With DFT (r2SCAN), we obtain for hexagonal B2 Na1 Rh3 (P6/mmm) a magnetization M of 0.00 Bohr magnetons per atom. With r2SCAN+rVV10, we obtain for cubic Bi1 N1 Sr3 (Pm-3m) (remark: without LO-TO splitting) a highest-frequency Γ mode without LO–TO splitting of 242 cm^-1. Calculations on ThCr2Si2-type BaPd2As2 with DFT (r2SCAN) yield a smallest eigenvalue of the plasma frequency tensor of 4.32 eV, a solar absorptance of a flat surface of 48 %, a −ε_1/ε_2 at 633 nm of 0.25, a reflectance R at λ = 633 nm of 55 %, a light transmittance τ_v of a layer of thickness 10 nm under daylight illumination of 42 % and a reflectivity difference ΔR between polarisations at λ = 633 nm of 18 points. With DFT (r2SCAN), we obtain for rhombohedral In3 Li2 (R-3m) an atomic volume of 22.1 Å³/atom. With DFT (r2SCAN), we obtain for PbZn(SCN)4 (C2) an atomic volume of 21.7 Å³/atom. Calculations on monoclinic Cd5 Hg1 Li2 Mg2 (P21/m) with DFT (r2SCAN) yield a width of the photon-energy range with indefinite permittivity of 0.00 eV, a C* (CIE L*C*h) of 1, a lightness L* of 92, a CIE a* of -1, a CIE 1976 colour parameter b* of 0.00 and a smallest eigenvalue of the plasma frequency tensor of 5.98 eV. With phonons alone in PBEsol, at 300 K, we obtain for RhBe2 (I4/mmm) an electron mean free path at 300 K of 13.2 nm. With r2SCAN+rVV10, we obtain for trigonal Ba2 Nb1 S6 Ti1 (P-3m1) a ΔH_f of -1.89 eV per atom.